Within r2SCAN+rVV10, Os (0001)/TaN (001) (rock salt type) is found to have a contact angle of 79.2 degrees and a spacing of 2.26 Å.